With DFT (PBEsol), we obtain for orthorhombic In$_{4}$TiMg$_{2}$ (Cmmm) an Allen–Dynes logarithmic average frequency of 10.9 meV, a clean-limit London penetration depth of 48 nm, a coherence length ξ of the defect-free superconductor of 357 nm, a spread of SC gap Δ(k) over the FS of 55 % and a λ × mean-squared phonon energy of 123 meV².